Simulation summary

With transition-state theory on RPBE with PBEsol's prefactor, we obtain for a single Sn adatom on W(211) (remark: the same calculation in r2SCAN+rVV10 missed its lab check on barriers) a single-path hopping rate in the second most favourable direction at 25 °C of 2.1e-10 s⁻¹, a single-path hopping rate in the second most favourable direction at 100 °C of 5.7e-06 s⁻¹, a single-path hopping rate in the second most favourable direction at 250 °C of 0.66 s⁻¹ and a single-path hopping rate in the second most favourable direction at 400 °C of 430 s⁻¹.

Calculations on an isolated V adatom on the bare AlN(10-10) surface with transition-state theory on HSE06//r²SCAN+rVV10 with r²SCAN+rVV10's prefactor (remark: the same calculation in r2SCAN+rVV10 missed its lab check on barriers; assumes that the spin changes freely along the path) yield a single-path hopping rate in the second most favourable direction at 25 °C of 1.3e-16 s⁻¹, a single-path hopping rate in the second most favourable direction at 100 °C of 9.4e-11 s⁻¹, a single-path hopping rate in the second most favourable direction at 250 °C of 0.00044 s⁻¹ and a single-path hopping rate in the second most favourable direction at 400 °C of 2.2 s⁻¹.